First-principles data

At the HSE06 level, Cd1 Ga2 N2 O4 Zn3 [P1] (under uniaxial strain of +0.75% in the [100] direction) shows a computed energy band gap of 2.2 eV.

At the r2SCAN+rVV10 level, CoTeCl [C2/m] shows a computed energy band gap of 0.9 eV.

At the HSE06 level, Br6 Ge2 Pb1 [C2/m] (remark: doubtful: the cells may differ in a second way, such as a distortion that only some of them made, so their differences needn't come from the stated change) shows a computed energy band gap of 4.0 eV.

According to HSE06, La2Cd6SiGe [Amm2] has a computed energy band gap of 0.0 eV.

At the B1WC level, Na1 Nb1 S2 [P-6m2] (-3% equibiaxial strain in (0001), other strain components zero) shows a computed energy band gap of 1.3 eV.

At the HSE03 level, BeMg3S4 [I-42m] (on the lattice of BeCd3S4) shows a computed energy band gap of 4.1 eV.

According to HSE06, zinc telluride [Pnma] (external pressure of 1 GPa) has a computed energy band gap of 1.9 eV. Experiment gives ZnTe (F-43m) at ambient pressure a band gap of 2.26 eV (bulk).

At the r2SCAN level, Ag1 Cr1 Rh2 [P4/mmm] shows a computed energy band gap of 0.0 eV.

At the SCAN0 level, O6 Ra1 Sb2 [P-31m] shows a computed energy band gap of 5.6 eV.

At the r2SCAN+D3(BJ) level, S8 Sn2 Ta1 Zr1 [P2/m] shows a computed energy band gap of 0.0 eV.

According to HSE06, 1:2 ordered perovskite barium magnesium tantalate (external pressure of 9 GPa) has a computed energy band gap of 5.0 eV.

According to HSE06+D3, C2HgN2Se2 [C2/m] (on the lattice of C2HgN2S2) has a computed energy band gap of 2.9 eV.